MgLaPd2Zn (space group I-4m2), (100) surface, 8.0 Å film by r²SCAN => mean nearest-neighbour distance 2.673 Å, slab thickness between the outermost nuclei 6.444 Å, minimum distance between any two atoms 2.545 Å
SrIrNiSb₂, (100) thin film, ≈11-Å-thick layer with the outermost Ir substituted by Co, indices in the ordered crystal's lattice basis by GGA-PBEsol => mean nearest-neighbour distance 2.633 Å, thickness between the outermost atoms 9.581 Å, substituent–host NN distance in the slab 2.440 Å
Ba₂RhNi₂ (space group R-3m, #166), (11-20)-oriented surface, slab thickness = 8.5 Å by GGA-PBEsol => mean nearest-neighbour distance 2.518 Å, slab thickness between the outermost nuclei 7.043 Å, minimum distance between any two atoms 2.395 Å
Ta₄VMo (space group P4/mmm, #123), (110)-oriented surface, slab thickness = 9.0 Å by r²SCAN => mean nearest-neighbour distance 2.650 Å, slab thickness between the outermost nuclei 6.738 Å, minimum distance between any two atoms 2.599 Å
TaPt (space group P4/mmm), (101) surface, 4.6 Å film by r²SCAN => mean nearest-neighbour distance 2.681 Å, slab thickness between the outermost nuclei 2.723 Å, minimum distance between any two atoms 2.681 Å
HfTaSi, (001) thin film, ≈7-Å-thick layer with the outermost Hf substituted by Ti, indices in the ordered crystal's lattice basis by GGA-PBEsol => mean nearest-neighbour distance 2.693 Å, thickness between the outermost atoms 4.426 Å, substituent–host NN distance in the slab 2.696 Å
Co₄PdNi (space group Amm2, #38), (110)-oriented surface, slab thickness = 5.4 Å by GGA-PBEsol => mean nearest-neighbour distance 2.364 Å, slab thickness between the outermost nuclei 4.526 Å, minimum distance between any two atoms 2.293 Å
ordered GaSe₀.₅S₀.₅ (space group Cm, #8), two-dimensional (2D) nanosheet, layer count 1 by r2SCAN+D3(BJ) => mean nearest-neighbour distance 2.370 Å, thickness between the outermost atoms 4.828 Å, a 3.668 Å, unit-cell parameter b 19.03 Å
Er (space group P63/mmc), (10-10) surface, 6.1 Å film by GGA-PBEsol => mean nearest-neighbour distance 3.424 Å, slab thickness between the outermost nuclei 4.167 Å, minimum distance between any two atoms 3.379 Å
MnFeCoNi (space group P3m1, #156), (11-20)-oriented surface, slab thickness = 7.3 Å by GGA-PBEsol (remark: doubtful: the cells may differ in a second way, such as a distortion that only some of them made, so their differences needn't come from the stated change) => mean nearest-neighbour distance 2.355 Å, slab thickness between the outermost nuclei 6.364 Å
Ru₆Pt (space group C2/m, #12), (100)-oriented surface, slab thickness = 4.4 Å by GGA-PBEsol => mean nearest-neighbour distance 2.515 Å, slab thickness between the outermost nuclei 3.543 Å, minimum distance between any two atoms 2.486 Å
Hf₂Te₃ (space group R-3, #148), (10-10)-oriented surface, slab thickness = 7.9 Å by r²SCAN => mean nearest-neighbour distance 2.749 Å, slab thickness between the outermost nuclei 7.175 Å, minimum distance between any two atoms 2.673 Å
LuAgTe₂ (space group P-42₁m, #113), (100)-oriented surface, slab thickness = 6.9 Å by HSE06 => mean nearest-neighbour distance 2.807 Å, slab thickness between the outermost nuclei 6.885 Å, minimum distance between any two atoms 2.726 Å
Hf₂Ta₃ (space group C2/m, #12), (001)-oriented surface, slab thickness = 11.6 Å by r²SCAN => mean nearest-neighbour distance 2.777 Å, slab thickness between the outermost nuclei 10.95 Å, minimum distance between any two atoms 2.662 Å
GdVO4 (space group I41/amd), (100) surface, 3.6 Å film by GGA-PBEsol => mean nearest-neighbour distance 1.804 Å, slab thickness between the outermost nuclei 2.517 Å, minimum distance between any two atoms 1.691 Å
Ba₃CrN₃ (space group P6₃/m, #176), (0001)-oriented surface, slab thickness = 8.1 Å by r²SCAN => mean nearest-neighbour distance 2.166 Å, slab thickness between the outermost nuclei 5.399 Å, minimum distance between any two atoms 1.714 Å
ErSF (space group P4/nmm), (100) surface, 5.6 Å film by GGA-PBEsol (remark: not the ground state) => mean nearest-neighbour distance 2.425 Å, slab thickness between the outermost nuclei 5.762 Å, minimum distance between any two atoms 2.184 Å
ordered Ga₀.₂Al₀.₈P₀.₄As₀.₆ (space group R3m, #160), (11-20)-oriented surface, slab thickness = 5.9 Å by HSE06 => mean nearest-neighbour distance 2.388 Å, slab thickness between the outermost nuclei 4.499 Å, minimum distance between any two atoms 2.316 Å
HfNbCSn (space group P6₃mc, #186), (11-20)-oriented surface, slab thickness = 8.1 Å by r²SCAN => mean nearest-neighbour distance 2.333 Å, slab thickness between the outermost nuclei 6.826 Å, minimum distance between any two atoms 2.081 Å
Ca6ZnAl (space group I4/mmm), (100) surface, 5.3 Å film by r²SCAN => mean nearest-neighbour distance 3.254 Å, slab thickness between the outermost nuclei 2.708 Å, minimum distance between any two atoms 3.046 Å
ScNb₂Si₂ (space group P4/mbm, #127), (100)-oriented surface, slab thickness = 17.1 Å by r²SCAN => mean nearest-neighbour distance 2.569 Å, slab thickness between the outermost nuclei 15.78 Å, minimum distance between any two atoms 2.430 Å
SrLaCo (space group Cmcm, #63), (001)-oriented surface, slab thickness = 3.9 Å by r²SCAN => mean nearest-neighbour distance 2.512 Å, slab thickness between the outermost nuclei 3.494 Å, minimum distance between any two atoms 2.150 Å
Ba2CrO3F (space group P4/nmm), (100) surface, 7.9 Å film by HSE06 => mean nearest-neighbour distance 2.172 Å, slab thickness between the outermost nuclei 6.019 Å, minimum distance between any two atoms 1.811 Å
HfNb₃C₂N₂ (space group Cm, #8), (010)-oriented surface, slab thickness = 6.1 Å by r²SCAN => mean nearest-neighbour distance 2.077 Å, slab thickness between the outermost nuclei 4.594 Å, minimum distance between any two atoms 1.982 Å